DFT results

Within r2SCAN, tetragonal TaMo8 (I4/mmm) (at p = 4.5 GPa) is found to have a volumetric change of -1.617 %. tetragonal VRu2Zn (P4/mmm) (at p = 8 GPa) was studied in r2SCAN, where its volumetric change equals -3.086 %. rhombohedral VSe2 (vanadium diselenide) (R3m) (at p = 2 GPa) was studied in r2SCAN+D3(BJ), where its volumetric change equals -4.501 %. Within r2SCAN, tetragonal RbKMgH4 (I4mm) (at p = 15 GPa) is found to have a volumetric change of -28.42 %. Within HSE06, hexagonal magnesium boron nitride (at p = 4 GPa) is found to have a volumetric change of -3.378 %. Within r2SCAN, Ba2TaSnO6 (P4/mmm) (at 8 GPa) is found to have a volumetric change of -6.041 %. Within r2SCAN, tetragonal ordered Sc0.5Al0.5N (P4/mmm) (at p = 4 GPa) is found to have a volumetric change of -1.653 %. hexagonal CdS (cadmium sulfide) (P6_3mc) (at p = 6 GPa) was studied in PBEsol, where its volumetric change equals -7.791 %. Within r2SCAN, V8Pd (I4/mmm) (at 3 GPa) is found to have a volumetric change of -1.454 %. Within HSE06, tetragonal BaMgO2 (P4/nmm) (at p = 8 GPa) is found to have a volumetric change of -6.683 %. Within r2SCAN+D3(BJ), hexagonal C6N6O3 (P6_3/m) (at p = 4 GPa) (remark: doubtful) is found to have a volumetric change of -15.69 %. Within r2SCAN, AlB4N5 (R3m) (at 20 GPa) is found to have a volumetric change of -5.358 %. tetragonal CrRh4CuGa2 (P4/mmm) (at p = 5 GPa) was studied in r2SCAN, where its volumetric change equals -2.195 %. tetragonal MgZr2Rh (P4mm) (at p = 3 GPa) was studied in r2SCAN, where its volumetric change equals -2.920 %. rhombohedral ScAgSeTe (R-3m) (at p = 1 GPa) was studied in r2SCAN, where its volumetric change equals -1.558 %. Within r2SCAN, rhombohedral YWN3 (R3c) (at p = 10 GPa) is found to have a volumetric change of -4.807 %. hexagonal LiO (lithium peroxide) (P-62m) (at p = 6 GPa) was studied in r2SCAN, where its volumetric change equals -6.291 %. tetragonal GaAl2P2Sb (I-4m2) (at p = 2 GPa) was studied in r2SCAN, where its volumetric change equals -2.482 %. rhombohedral ordered ZnS0.8Te0.2 (R3m) (at p = 3 GPa) was studied in HSE06, where its volumetric change equals -4.029 %. tetragonal GaAl2P3 (I-4m2) (at p = 0.5 GPa) was studied in r2SCAN, where its volumetric change equals -0.549 %. hexagonal ordered Si0.5Ge0.5 (P-6m2) (at p = 6 GPa) was studied in r2SCAN, where its volumetric change equals -5.990 %. Within r2SCAN, B2CO (I-42d) (at 5 GPa) is found to have a volumetric change of -1.623 %. tetragonal ScGaAl2N4 (P4mm) (at p = 2 GPa) was studied in r2SCAN, where its volumetric change equals -0.825 %. Within r2SCAN, rhombohedral ordered AlP0.5Sb0.5 (R3m) (at p = 2 GPa) is found to have a volumetric change of -2.725 %.